When tetragonal CuCoLa2C (space group P4/mmm, No. 123) is calculated with HSE, the volume is 20 Å³ per atom. When trigonal Ga2InN2As (space group P3m1, No. 156) (at 5 GPa) is calculated with HSE, the volume is 16 Å³ per atom. When AuAlTe2 (space group I-42d) is calculated with PET-MAD-S 1.6 (machine-learned potential), the volume is 30 Å³ per atom. We ran rVV10 on AuTlI4 (space group C2/m) and found that its volume is 40 Å³ per atom. We ran r²SCAN on tetragonal Zn2Co3V (space group P4/mmm, No. 123) and found that its volume is 11 Å³ per atom. We ran r²SCAN+D4 on tetragonal In4PAs2Sb (space group P-4m2, No. 115) and found that its volume is 29 Å³ per atom. We ran MACE-MPA-0+D3(BJ) (machine-learned potential) on BeZn3O4 (space group P-4m2) and found that its volume is 11 Å³ per atom. We ran MACE-MPA-0 (machine-learned potential) on tetragonal SnHf2 (space group I4/mcm, No. 140) and found that its volume is 22 Å³ per atom. We ran PET-OMat-S (machine-learned potential) on PbCdS2 (space group R-3m) and found that its volume is 24 Å³ per atom. When monoclinic Ga2MnS2O2 (space group C2, No. 5) is calculated with r²SCAN (remark: not the ground state), the volume is 17 Å³ per atom. When Cd3Hg3Se5Te (space group P3m1) (-0.5% biaxial strain in the (10-10) plane) is calculated with GGA-PBEsol, the volume is 29 Å³ per atom. When Zr2AgZn6 (space group P6/mmm) is calculated with SG4, the volume is 16 Å³ per atom.